Q: What does HSE06 give for interstitial H near the interface of nitrided SiO2 on 4H-SiC(11-20) (depth of 5.5 Å in amorphous SiO<sub>2</sub> from interface 1, 1 O neighbor(s) in charge state +1, 1 Si neighbor(s) in charge state -1) (remark: one site in one model; this method missed its lab check)?
A: The isotropic H-1 hyperfine coupling of the atom with the most spin (charge state 0) is 1453.2 MHz.